First-principles data

Compound, System, Method, Remark, "E_t − E_v (0/-2), a-Si₃N₄ [eV]", "Trap depth below the conduction band of amorphous Si₃N₄, 0/-2 transition [eV]", "E_t − E_v (0/-2), a-SiO₂ [eV]", "Trap depth below the conduction band of amorphous SiO₂, 0/-2 transition [eV]"
interstitial oxygen near the interface of SiO₂ on Si₃N₄, "5.5 Å into the amorphous SiO2 from interface 1, bonded to 2 Si at charge 0, bonded to 2 Si at charge -2", HSE06, one site in one model; the defect moves or rebonds away from this site; not converged with the cell's size; its depth differs with its charge; this method missed its lab check, 1.64, 2.80, 4.03, 3.44